Within HSE06 hybrid DFT, L12 PdCu3 (-3% uniaxial strain along [111]) is found to have a density of states within about 0.2 eV of the Fermi level of 0.244 states/eV per atom, a mean Fermi velocity of 10.05 10⁵ m/s, an energy relative to the unstrained cell of 6.563 meV/atom and a uniaxial stress, positive in tension of -5.603 GPa. PuRh2Si2 (I4/mmm) (+3% biaxial strain in the (100) plane, other dimensions held) was studied in TASK (remark: not the ground state), where its density of states within about 0.2 eV of the Fermi level equals 0.585 states/eV per atom, its spin polarisation near the Fermi level equals 44.56 % and its largest spin moment on one atom equals 5.353 μB. Within v2-sregTM, Si2CSn (Pmm2) (at 4.5 GPa) (remark: doubtful: the average over energy may be far from the value at the Fermi level itself, and can even change the other way) is found to have a density of states within about 0.2 eV of the Fermi level of 0.403 states/eV per atom. hexagonal GaTe (at 8 GPa) was studied in rev-vdW-DF2, where its density of states within about 0.2 eV of the Fermi level equals 0.046 states/eV per atom. Within r2SCAN meta-GGA, Co6SiGe3 (Cm) (-2.4% uniaxial strain along [001]) (remark: doubtful: the average over energy may be far from the value at the Fermi level itself, and can even change the other way) is found to have a density of states within about 0.2 eV of the Fermi level of 0.384 states/eV per atom. HfFePtSi2 (I-4m2) (on the lattice of HfFeNiSi2) was studied in DFT-LDA, where its density of states within about 0.2 eV of the Fermi level equals 0.392 states/eV per atom. Within vdW-DF-cx, Ta2Co3NiSi4 (P-4m2) (on the lattice of Hf2Co3NiSi4) is found to have a density of states within about 0.2 eV of the Fermi level of 0.617 states/eV per atom, a spin polarisation near the Fermi level of -7.42 % and a largest spin moment on one atom of 0.457 μB. Within PBEsol+SOC, HfPdAu (I4mm) (on the lattice of HfPdCu) is found to have a density of states within about 0.2 eV of the Fermi level of 0.346 states/eV per atom. Cd3Sn2S3Te2 (R3m) was studied in AM05, where its density of states within about 0.2 eV of the Fermi level equals 0.098 states/eV per atom. Within r2SCAN meta-GGA, TiRh5Ni2 (I4/mmm) (on the lattice of MnRh5Ni2) is found to have a density of states within about 0.2 eV of the Fermi level of 1.229 states/eV per atom. La2Mn3ZnSn4 (P-4m2) (on the lattice of La2Mn3ZnGe4) was studied in DFT (PBEsol), where its density of states within about 0.2 eV of the Fermi level equals 0.674 states/eV per atom, its spin polarisation near the Fermi level equals -30.11 % and its largest spin moment on one atom equals 2.853 μB. Within DFT (PBEsol), HfZrSnS6 (P3m1) is found to have a density of states within about 0.2 eV of the Fermi level of 0.396 states/eV per atom. Within LAK, AuCu3-type YSn3 (remark: doubtful) is found to have a density of states within about 0.2 eV of the Fermi level of 0.471 states/eV per atom and a mean Fermi velocity of 7.675 10⁵ m/s. LaCoAlGa (Cmc21) was studied in DFT (PBEsol), where its density of states within about 0.2 eV of the Fermi level equals 0.442 states/eV per atom. Within HSEsol, Hf6WSi (Pm-3) is found to have a density of states within about 0.2 eV of the Fermi level of 1.163 states/eV per atom. Hf5MoRu4 (P4/mmm) was studied in r2SCAN meta-GGA, where its density of states within about 0.2 eV of the Fermi level equals 0.431 states/eV per atom, its shear modulus (Hill average) equals 97.19 GPa, its Young's modulus (Hill average) equals 250.8 GPa, its elastic constant C11 equals 361.8 GPa, its elastic constant C12 equals 133.5 GPa and its elastic constant C13 equals 109.2 GPa. Sc3SiS2 (Immm) (+1% biaxial strain in the (001) plane) was studied in HSE06 hybrid DFT, where its density of states within about 0.2 eV of the Fermi level equals 0.235 states/eV per atom, its energy relative to the unstrained cell equals 2.244 meV/atom and its mean in-plane stress, positive in tension equals 1.962 GPa. Within DFT (PBEsol), MoCr4In (F-43m) (on the lattice of MoCr4Al) is found to have a density of states within about 0.2 eV of the Fermi level of 0.677 states/eV per atom, a shear modulus (Hill average) of 117.2 GPa, a Young's modulus (Hill average) of 310.3 GPa, an elastic constant C11 of 436.3 GPa, an elastic constant C12 of 220.8 GPa and an elastic constant C44 of 124.0 GPa. TaSe2 (R-3m) (-0.8% biaxial strain in the (0001) plane) was studied in r2SCAN+rVV10, where its density of states within about 0.2 eV of the Fermi level equals 0.507 states/eV per atom and its mean Fermi velocity equals 5.261 10⁵ m/s. Cu2Te (Cmcm) (+2% biaxial strain in the (010) plane, other dimensions held) was studied in mBEEF, where its density of states within about 0.2 eV of the Fermi level equals 0.409 states/eV per atom. Hf3NiN (Cmcm) was studied in r2SCAN meta-GGA, where its density of states within about 0.2 eV of the Fermi level equals 0.422 states/eV per atom, its shear modulus (Hill average) equals 101.6 GPa, its Young's modulus (Hill average) equals 257.3 GPa, its Poisson's ratio (Hill average) equals 0.266, its longitudinal speed of sound in a polycrystal equals 4.943 km/s and its transverse speed of sound in a polycrystal equals 2.789 km/s. Pt2Ni2AgRu3 (I4mm) was studied in MS0, where its density of states within about 0.2 eV of the Fermi level equals 1.359 states/eV per atom. Within LAK, V7Rh (I4/mmm) (-2% biaxial strain in the (001) plane) (remark: doubtful: the average over energy may be far from the value at the Fermi level itself, and can even change the other way) is found to have a density of states within about 0.2 eV of the Fermi level of 0.839 states/eV per atom. Within mBEEF, MnPtNi4 (Cmmm) is found to have a density of states within about 0.2 eV of the Fermi level of 0.624 states/eV per atom, a spin polarisation near the Fermi level of -41.47 % and a largest spin moment on one atom of 3.810 μB.